DFT results

Formula & Case & Functional & Remark & Result \\
\hline
amorphous 93Ta2O5-7Lu2O3 (mol%) & - & r2SCAN+rVV10 & a learned potential made the glass & dielectric constant (electronic part) 4.28; ε_static 18.5 \\
amorphous Al2O3 & interstitial H, mean over sites & HSE06 & this method missed its lab check; a learned potential made the glass & vertical defect level above Ev, charge state 0 to +1 0.44 eV; E_CBM − ε_vert(0→+1) 5.02 eV; vertical defect level above Ev, charge state 0 to -1 5.06 eV; E_CBM − ε_vert(0→-1) 0.41 eV; vertical defect level above Ev, charge state -1 to 0 0.14 eV; E_CBM − ε_vert(-1→0) 5.34 eV \\